Hf$_2$ZrTiO$_8$ (hafnium zirconium titanium oxide) in #111 was studied in DFT-PBE (remark: doubtful), where its directionally averaged hole effective mass (harmonic mean) equals 2.442 mₑ.